Within DFT-r2SCAN, LaRaLiTeO6 [F-43m] is found to have a nearest neighbours (Te–O) of 1.92 Å, a nearest neighbours (Li–O) of 2.12 Å, a nearest neighbours (La–O) of 2.86 Å and a nearest neighbours (Ra–O) of 2.86 Å.

Within DFT-r2SCAN, Zn6Cu5Rh [Cmmm] is found to have a nearest neighbours (Cu–Zn) of 2.56 Å and a nearest neighbours (Rh–Zn) of 2.59 Å.

Within DFT-r2SCAN, In2Pd3Se2 [R-3m] is found to have a nearest neighbours (Pd–Se) of 2.45 Å and a nearest neighbours (Pd–In) of 2.89 Å.

Within DFT-r2SCAN, Sc4Rh2In5 [P2/m] is found to have a nearest neighbours (Sc–Rh) of 2.60 Å, a nearest neighbours (Rh–In) of 2.84 Å and a nearest neighbours (In–In) of 2.99 Å.